Simulation summary

Within r2SCAN+rVV10, trigonal Cs3RbNa2As2 (P3m1, trigonal) is found to have a closest Na–As contact distance of 3.13 Å, a closest Rb–Na contact distance of 3.61 Å, a closest Cs–Na contact distance of 3.67 Å and a closest Cs–As contact distance of 3.68 Å. Rb5O2F (Cmcm) was studied in r2SCAN+rVV10 shifted to the HSE06 gap, where its refractive index in the long-wavelength limit equals 1.71, its electronic contribution to the dielectric constant equals 2.93, its refractive index at 589 nm equals 1.85, its static electronic birefringence equals 0.059, its 589 nm birefringence equals 0.246 and its E_onset (direct absorption, α = 1/μm) equals 1.56 eV. Within r2SCAN + SOC, CrMnInC (P-3m1) is found to have a magnetocrystalline anisotropy constant of 0.48 MJ/m³ and an E_MAE of 0.081 meV per magnetic atom. Within r2SCAN+U, orthorhombic CuMg14CoO16 (Pmmm, orthorhombic) is found to have a ΔEf of -2.78 eV atom⁻¹. Ba2CuGe3 (Fmmm) was studied in DFT-r2SCAN, where its density of states at the Fermi energy equals 0.15 per eV per atom. Within DFT-r2SCAN, monoclinic Ba4YIr3O12 (C2/m, monoclinic) is found to have a n(Ba 5p) per atom summed over filled states of 5.9, an occupied Ba 5p band centre relative to the VBM of -12.28 eV, a n(Y 4d) per atom summed over filled states of 1.3, an occupied Y 4d band centre relative to the VBM of -3.79 eV, a n(Ir 5d) per atom summed over filled states of 6.6 and an occupied Ir 5d band centre relative to the VBM of -4.19 eV. orthorhombic HfCoAs (Pnma, orthorhombic) was studied in DFT-HSE06, where its calculated bandgap energy equals 0.00 eV. Within DFT-r2SCAN, orthorhombic Sr2PdCuIn4 (Amm2, orthorhombic) is found to have a closest Cu–In contact distance of 2.70 Å, a closest Pd–In contact distance of 2.78 Å, a closest Sr–Pd contact distance of 3.14 Å and a closest Sr–Cu contact distance of 3.18 Å.